| Crystal | Space group | System | Method | Remark | Result |
|---|---|---|---|---|---|
| β-trisilicon tetranitride | - | Er-for-Si substitution | r²SCAN | this charge state isn't settled | shortest Er–N bond length, q = +2 2.18 angstrom; Er off-site displacement, q = +2 2.19 angstrom; shortest Er–N bond length, q = +1 2.17 angstrom; Er off-site displacement, q = +1 2.07 angstrom |
| wurtzite GaN | P63mc | Er on Ga's site | DD-RSH-CAM | - | shortest Er–N bond length, q = 0 2.14 angstrom; Er off-site displacement, q = 0 0.03 angstrom |
| wurtzite aluminium nitride | P6₃mc | Er-for-Al substitution | DD-RSH-CAM | - | shortest Er–N bond length, q = +1 2.13 angstrom; Er off-site displacement, q = +1 0.15 angstrom; shortest Er–N bond length, q = 0 2.15 angstrom; Er off-site displacement, q = 0 0.06 angstrom |